Calculated properties

tetragonal AgCd2InSe4 in I-42m / r2SCAN+rVV10 / bulk over shear modulus: 4.03 / longitudinal sound speed: 3.56 km/s / transverse sound speed: 1.54 km/s / mean sound speed: 1.74 km/s / Debye temperature: 171 K / minimum lattice thermal conductivity: 0.40 W/(m K)